Calculated properties

## Ag1 Se1 (C2/m, No. 12)
r²SCAN+D4 results
formation energy per atom: 0.00 eV per atom

## fluorite-type strontium difluoride
DFT (r2SCAN) results
crystal density: 4.30 g/cm^3
decomposition energy (negative if stable): -872 meV/atom
E_coh per atom: 5.42 eV per atom
experiment: density 4.24 g/cm³ (293 K), cohesive energy 367.1 kcal/mol

## Ba2 Bi1 N1 Zn1 (P2₁/m, No. 11), (111) surface
r²SCAN+rVV10 results
surface energy γ: 0.59 J/m^2

## Er1 Si1 Tc1 (Pnma, No. 62)
DFT (r2SCAN) results
volume per atom: 17.7 A^3/atom

## In4SnGe3O14 (R-3m)
DFT (r2SCAN) results
formation energy per atom: -1.83 eV per atom

## Au11 Na3 Pb3 Pt1 (P3m1, No. 156), (101̄1) surface
DFT (r2SCAN) results
surface energy γ: 0.61 J/m^2

## GaN: GaN with 2 C and 1 Si added, and 1 Ga and 1 N removed, in charge state +2, structure 0b7c1b
PBEsol results
energy change from the start: -1.52 eV

## MoTeO6 (R-3), neutral O vacancy, O-rich
DFT (r2SCAN) results
formation energy: 1.38 eV

## GaAs with 8% GaSb, doped with 10^19.35 cm⁻³ Zn, grown at 500 °C with anion share 0.6 and 10^−1 bar of hydrogen, annealed at 400 °C
HSE (33% exact exchange) with PBEsol spin-orbit shift results
acceptor ionization energy: 0.0226 eV

## Be4 N12 P6 S1 (I4̄3m, No. 217), (110) surface
DFT (r2SCAN) results
remark: may be polar
surface energy γ: 2.04 J/m^2

## Al2 Mg1 Te4 (P3m1, No. 156)
vdW-DF3-opt2 results
formation energy per atom: -0.53 eV per atom

## Pb3 Y1 (Pm3̄m, No. 221)
DFT (PBE) results
formation energy per atom: -0.29 eV per atom
experiment: formation enthalpy -112.1 kJ/mol (direct isoperibol calorimetry)

## threefold vacancy beside Ti in polar HfO2 at Δμ(O) = −4.5 eV
hybrid DFT (HSE06) results
optical trap energy of the first electron: 4.02 eV
binding energy E_bind: 0.535 eV

## Ac1 K1 Te2 (Fm3̄m, No. 225)
r²SCAN+rVV10 results
formation energy per atom: -1.60 eV per atom

## lithium tellurate (C2/c, No. 15)
DFT (r2SCAN) results
theoretical electronic band gap: 3.20 eV

## Ru2 Si2 Y1 (I4/mmm, No. 139)
DFT (r2SCAN) results
net magnetization: 0.00 Bohr magnetons per atom